First-principles data

At the r²SCAN level, monoclinic LaAuO2 in P2/c, monoclinic shows an average distance from the O site to its first coordination shell of 2.301 angstrom.
According to r²SCAN, monoclinic SnGa4O7 in Pc, monoclinic has an average distance from the O site to its first coordination shell of 1.865 angstrom.